We ran r2SCAN on strontium dialuminate (C2/c) (uniaxial strain ε = +2% along [010]) and found that its longest distance from Al to its first shell of neighbours is 1.810 Å and its mean transverse strain is -0.491 %.
When Al4GeHfO10 (Amm2) (2.5 GPa) is calculated with HSE06, the longest distance from Al to its first shell of neighbours is 2.176 Å and the change in volume is -1.233 %.
We ran r2SCAN on AlBNP (Pmm2) and found that its longest distance from Al to its first shell of neighbours is 1.907 Å.
When Al5As3Sb2 (Imm2) (+1% biaxial strain in the (001) plane) is calculated with r2SCAN, the longest distance from Al to its first shell of neighbours is 2.675 Å and the strain normal to the (001) plane is -0.967 %.
When MgAgAl4 (C2/m) (biaxially strained by +2.4% in the (001) plane) is calculated with r2SCAN, the longest distance from Al to its first shell of neighbours is 3.133 Å and the strain normal to the (001) plane is -2.993 %.
When V5Al (Cmmm) (20 GPa) is calculated with r2SCAN, the longest distance from Al to its first shell of neighbours is 2.960 Å and the change in volume is -8.976 %.
We ran r2SCAN on AlGa2NAs2 (Imm2) and found that its longest distance from Al to its first shell of neighbours is 2.018 Å.
We ran r2SCAN on Fe6Al3VSi2 (Cmmm) (uniaxial strain ε = -0.8% along [001]) and found that its longest distance from Al to its first shell of neighbours is 2.800 Å and its mean transverse strain is 0.195 %.
We ran r2SCAN on ZrGa2-type TiAl2 (biaxially strained by -3% in the (100) plane) and found that its longest distance from Al to its first shell of neighbours is 2.836 Å and its strain normal to the (100) plane is 1.886 %.
We ran HSE06 on NaAlSe2 (C2/c) (biaxially strained by -0.8% in the (001) plane) and found that its longest distance from Al to its first shell of neighbours is 2.402 Å.
We ran r2SCAN on InAl2PAs2 (Imm2) (1 GPa) and found that its longest distance from Al to its first shell of neighbours is 2.453 Å and its change in volume is -1.302 %.
When InAl3P2Sb2 (Cm) (biaxially strained by -2% in the (001) plane) is calculated with HSE06, the longest distance from Al to its first shell of neighbours is 2.679 Å and the strain normal to the (001) plane is 1.635 %.
When V3Zn6Al2Ga (C2/m) (biaxially strained by -0.75% in the (001) plane) is calculated with r2SCAN, the longest distance from Al to its first shell of neighbours is 2.697 Å and the strain normal to the (001) plane is 0.407 %.
We ran r2SCAN on ordered AlP0.5Sb0.5 (Pmc2_1) (biaxially strained by -1% in the (001) plane) and found that its longest distance from Al to its first shell of neighbours is 2.658 Å and its strain normal to the (001) plane is 0.455 %.
We ran HSE06 on aluminum orthophosphate (P2_1) (biaxially strained by +1.2% in the (001) plane) and found that its longest distance from Al to its first shell of neighbours is 1.736 Å and its strain normal to the (001) plane is -0.360 %.
When Al3P2As (Imm2) (2 GPa) is calculated with r2SCAN, the longest distance from Al to its first shell of neighbours is 2.433 Å and the change in volume is -2.196 %.